Calculated properties

With DFT-r2SCAN, we obtain for interstitially incorporated La in amorphous Cu50Ta50 (relaxed from the largest voids, mean over sites) (remark: a learned potential made the glass) a Bader charge of La (at rest) of 0.98 e, a Bader volume of La (at rest) of 19.6 Å³, a magnetic moment of La (at rest) of 0 μB and a distance from La to its nearest atom (at rest) of 2.69 Å. With DFT-r2SCAN, we obtain for an extra Ir atom in organosilicate glass (SiCOH) with one methyl group to three Si (charge +1, mean over cells) (remark: the glass is a bond-switching model) a Bader charge of Ir (at the start of migration) of 0.04 e, a net spin moment (at the start of migration) of 0.0 μB, a distance from Ir to its nearest atom (at the start of migration) of 1.54 Å and a strain energy of the glass (at the start of migration) of 8.71 eV. With PBEsol ΔSCF on r2SCAN+rVV10 geometries, we obtain for an F atom (bonded to N; one of 2 alike) of intact adsorbed NF3 on bare monoclinic HfO2(001) (coverage 0.95 per nm²) (remark: not checked against measurements; the surface is metastable, as it has a lower form; at best metastable, as a reacted form is lower; less sure, as electrons probably drifted into a level that the hole pulls down) a core-level F 1s binding-energy shift (relative to F bonded to N in gaseous NF3) of -0.43 eV. With DFT-r2SCAN, we obtain for an In atom (bonded to 5 O; 3.80 Å from the defect) at an O vacancy (charge +2; the missing O was bonded to 1 In and 2 Ga; nearest metals Ga at 2.4 Å, In at 2.5 Å, Ga at 2.5 Å, In at 3.1 Å and Ga at 3.6 Å) in a-InGaO (In:Ga = 1:2) (remark: not checked against measurements; a learned potential made the glass; includes a lasting rearrangement of the glass; without the cell's charged background, about 0.2 eV higher per unit of positive charge; with the core hole its sign may differ) an initial-state In 1s binding-energy shift (relative to its element's mean in the defect-free film) of 0.12 eV and an initial-state In 1s binding-energy shift (relative to the same atom without the defect) of 0.19 eV. With DFT-PBEsol, we obtain for a kink in the step along [1-11] on the (110) surface of RuAl (ruthenium aluminide) (space group Pm-3m) (unreconstructed, from the vicinal (10 7 -2) surface with kinks 12.0 Å apart and terraces 8.9 Å wide, the sort of kink that has 0.5 fewer Al atoms than the crystal and its terraces would have, mean over the Al atoms with 8 neighbours within 3.09 Å) an outward displacement from the bulk site (normal to the vicinal surface) of -0.08 Å and a mean change in its bond lengths from the bulk of -0.8 %. With PBEsol ΔSCF on r2SCAN geometries, we obtain for the complex formed by Cl on the S site and H in an interstitial position (Cl_S–H_i) in zinc-blende ZnS (space group F-43m) (charge 0, atom: Cl with 4 Zn at 2.36 to 2.79 Å, part of the defect) (remark: such values missed their lab check, which had only other elements) a core-level Cl 2p binding-energy shift (relative to Cl on S's site at charge +1) of -1.03 eV. With DFT-HSE06, we obtain for vanadium on the Ga site in InGaZnO4 (IGZO) (space group P2/m) (Ga and Zn ordered in rows, charge 0, spin 1, about Cs symmetry, nucleus: In with 6 O at 2.15 to 2.21 Å, 3.63 Å from the atom with the most spin, mean of 2 alike) a quadrupole coupling eQVzz/h of ¹¹⁵In of 150 MHz, a field-gradient asymmetry η of 0.81, a net spin on the atom (in its Voronoi cell) of 0.002 electrons, a net s spin on the atom (in its PAW sphere) of 0.002 electrons and a net p spin on the atom (in its PAW sphere) of 0.001 electrons. Calculations on Al on Si's site next to B on C's site in 4H-SiC (space group P63mc) (4H polytype, charge +1, spin 1/2, on the hexagonal site of Si and the quasi-cubic site of C, about Cs symmetry, nucleus: Si with 3 C at 1.86 to 1.90 Å and 1 B at 1.96 Å, 1.96 Å from the atom with the most spin, mean of 2 alike) with DD-PBE0 on HSE06 geometries (remark: this charge is never the stable one; probably depends on the cell's size; the isotropic part lacks core polarization) yield an isotropic ²⁹Si hyperfine coupling a of 8.93 MHz and an axial ²⁹Si hyperfine coupling b (A∥ = a + 2b) of -6.77 MHz.